{"compound": "cubic Y2O3", "system": "yttrium vacancy defect, on the Y site with 6 O neighbours at a mean 2.28 Å, net spin 0 μB at charge -1 and 1 μB at charge -2, in a metastable form at charge -2", "method": "DFT-HSE06", "remark": "one charge is never the lowest (negative U); a lower electronic state was found; one vibration describes it poorly; such values missed their lab check", "mean number of phonons emitted (Huang–Rhys factor) on relaxing in charge state -1 from the charge -2 geometry": 24, "effective harmonic phonon energy of the q = -1 potential energy curve in the -1/-2 configuration coordinate diagram [meV]": 111, "effective harmonic phonon energy of the q = -2 potential energy curve in the -1/-2 configuration coordinate diagram [meV]": 40}
{"compound": "C", "space_group": "Fd-3m", "system": "hydrogen interstitial paired with aluminum at a substitutional site, net spin 0 μB at charge 0 and 1 μB at charge -1", "method": "DFT-r2SCAN", "remark": "the pair isn't bound at some charges; one vibration describes it poorly; from an extrapolated curve; such values missed their lab check", "mean number of phonons emitted (Huang–Rhys factor) on relaxing in charge state -1 from the charge 0 geometry": 23}
{"compound": "wurtzite ZnO", "space_group": "P63mc", "system": "iridium substitutional on zinc, net spin 2 μB at charge +1 and 3 μB at charge 0", "method": "HISS", "remark": "a lower electronic state was found; one vibration describes it poorly; such values missed their lab check", "mean number of phonons emitted (Huang–Rhys factor) on relaxing in charge state +1 from the charge 0 geometry": 41, "effective harmonic phonon energy of the q = +1 potential energy curve in the +1/0 configuration coordinate diagram [meV]": 39, "effective harmonic phonon energy of the q = 0 potential energy curve in the +1/0 configuration coordinate diagram [meV]": 36, "luminescence band width at 0 K for capture of a hole by the defect with charge 0 [eV]": 0.33}
{"compound": "hexagonal La2O3", "space_group": "P-3m1", "system": "Cr on La's site, net spin 3 μB at charge 0 and 4 μB at charge -1", "method": "DD-r2SCAN", "remark": "one vibration describes it poorly; such values missed their lab check", "mean number of phonons emitted (Huang–Rhys factor) on relaxing in charge state 0 from the charge -1 geometry": 46, "effective harmonic phonon energy of the q = 0 potential energy curve in the 0/-1 configuration coordinate diagram [meV]": 37, "mean number of phonons emitted (Huang–Rhys factor) on relaxing in charge state -1 from the charge 0 geometry": 73, "effective harmonic phonon energy of the q = -1 potential energy curve in the 0/-1 configuration coordinate diagram [meV]": 24, "emission FWHM at 0 K for electron capture in charge state 0 [eV]": 0.41}
{"compound": "diamond cubic Si", "space_group": "Fd-3m", "system": "C on Si's site next to interstitial Na, net spin 0 μB at charge +1 and 1 μB at charge 0", "method": "DD-r2SCAN", "remark": "a lower electronic state was found; one charge is never the lowest (negative U); the pair isn't bound at some charges; one vibration describes it poorly; from an extrapolated curve; such values missed their lab check", "mean number of phonons emitted (Huang–Rhys factor) on relaxing in charge state 0 from the charge +1 geometry": 28}
{"compound": "alpha-quartz SiO2", "system": "hydrogen interstitial paired with a germanium substitutional on silicon, net spin 0 μB at charge +1 and 1 μB at charge 0", "method": "DD-r2SCAN", "remark": "it has rearranged away from the named sites; one charge is never the lowest (negative U); one vibration describes it poorly; such values missed their lab check", "mean number of phonons emitted (Huang–Rhys factor) on relaxing in charge state +1 from the charge 0 geometry": 90, "effective harmonic phonon energy of the q = +1 potential energy curve in the +1/0 configuration coordinate diagram [meV]": 37, "mean number of phonons emitted (Huang–Rhys factor) on relaxing in charge state 0 from the charge +1 geometry": 89, "effective harmonic phonon energy of the q = 0 potential energy curve in the +1/0 configuration coordinate diagram [meV]": 30, "luminescence band width at 0 K for capture of a hole by the defect with charge 0 [eV]": 0.61}
{"compound": "beta-Ga2O3", "system": "phosphorus substitutional on oxygen, on the O site with 3 Ga neighbours at a mean 1.91 Å, net spin 0 μB at charge +1 and 1 μB at charge 0, in a metastable form at charge +1", "method": "DFT-HSE06", "remark": "a lower electronic state was found; one charge is never the lowest (negative U); one vibration describes it poorly; such values missed their lab check", "mean number of phonons emitted (Huang–Rhys factor) on relaxing in charge state +1 from the charge 0 geometry": 40, "effective harmonic phonon energy of the q = +1 potential energy curve in the +1/0 configuration coordinate diagram [meV]": 56, "effective harmonic phonon energy of the q = 0 potential energy curve in the +1/0 configuration coordinate diagram [meV]": 43}
{"compound": "4H-SiC", "system": "hydrogen interstitial paired with a phosphorus substitutional on carbon, on the hexagonal site of C, net spin 0 μB at charge +2 and 1 μB at charge +1, in a metastable form at charge +2", "method": "DFT-HSE06", "remark": "one charge is never the lowest (negative U); the pair isn't bound at some charges; one vibration describes it poorly; from an extrapolated curve; such values missed their lab check", "mean number of phonons emitted (Huang–Rhys factor) on relaxing in charge state +1 from the charge +2 geometry": 21}